## CdCl2-type nickelous chloride [R-3m], -3% (0001) biaxial strain
PBE+D3(BJ) results
computed E_g: 0.90 eV
lab value: unstrained NiCl2 (R-3m): band gap 4.7 eV